Calculated properties

| crystal | symmetry | method | result |
|---|---|---|---|
| Al<sub>4</sub>NbO<sub>16</sub>Ta<sub>3</sub> | Immm, #71 | DFT (r2SCAN) | density 6.699 g/cm³; mean distance to the nearest neighbour 1.938 Å; lattice constant a 6.382 Å; lattice constant b 6.492 Å; lattice constant c 11.96 Å; mean distance from Nb to its 6 nearest neighbours 1.982 Å |
| Cd<sub>2</sub>Pb<sub>2</sub>S<sub>3</sub>Se | I4/mmm, #139 | DFT-LDA | density 7.462 g/cm³; mean distance to the nearest neighbour 2.806 Å; lattice constant a 5.647 Å; lattice constant c 11.37 Å; mean distance from S to its 6 nearest neighbours 2.823 Å; mean distance from Se to its 6 nearest neighbours 2.852 Å |
| BeCdSn₂P₄ | I4̄ | DFT (PBE) | density 4.362 g/cm³; mean distance to the nearest neighbour 2.343 Å; lattice constant a 5.670 Å; lattice constant c 11.43 Å; mean distance from Cd to its 4 nearest neighbours 2.556 Å; mean distance from Be to its 4 nearest neighbours 2.216 Å |
| LaNbO<sub>8</sub>TaY | C2, #5 | DFT-LDA | density 7.037 g/cm³; mean distance to the nearest neighbour 1.948 Å; lattice constant a 7.014 Å; lattice constant b 11.00 Å; lattice constant c 5.041 Å; β of the conventional cell 130.2 ° |